{"formula": "Na3AgO2", "sg": "Ibam", "xc": "r²SCAN", "modulus of rigidity (G) [GPa]": 31, "Young's modulus of elasticity [GPa]": 80}
{"formula": "Zr3S", "sg": "Cmcm", "xc": "r²SCAN, for the best-conducting or the mean polarisation", "remark": "above a zero of ε1 at 0.39 eV that is too damped to count", "lowest plasmon resonance energy (max-conductivity or avg. polarization) [eV]": 7.77}